{"formula": "interstitial B near the interface of SiO2 on Si3N4", "case": "1.1 Å into the amorphous Si3N4 from interface 2, bonded to 1 N + 2 O at charge +3, bonded to 1 N + 1 O + 1 Si at charge -1", "xc": "TASK", "remark": "one site in one model; a metastable level in HSE06; includes a wider rearrangement of the stack; its rebonding leaves an atom further out short of a bond; the defect moves or rebonds away from this site; the same calculation in HSE06 missed its lab check", "transition level above valence band of amorphous Si3N4 (+3/+2) [eV]": 1.52}